First-principles data

PBE+D3(BJ) run on MoNbSe4 (P-6m2), As_Se defect (next to 3 Nb), dopant: As, 6.25% finished: density of electronic states g(E) within roughly 0.4 eV on either side of the Fermi level = 0.412 states/eV per atom
DFT (PBE) run on ZnSiN2 (zinc silicon nitride) (Cm), Au_Zn defect, +3% biaxial strain in the (11-20) plane (indexed on the ordered cell), 12.5% Au doping (remark: doubtful: the moment doesn't fit the electron count, so bands are partly filled on this k-mesh) finished: net spin magnetic moment per cell = 0.899 μ_B, largest local magnetic moment (spin contribution) = 0.143 μ_B
rev-vdW-DF2 run on MoZrCS (P-6m2), P_S defect (next to 6 Mo), dopant: P, 25% finished: density of electronic states g(E) within roughly 0.4 eV on either side of the Fermi level = 0.475 states/eV per atom
DFT (PBE) run on CrTaC2(11-20) surface (P-6m2), 5.4-Å-thick slab (remark: doubtful) finished: surface energy γ = 1.92 J/m2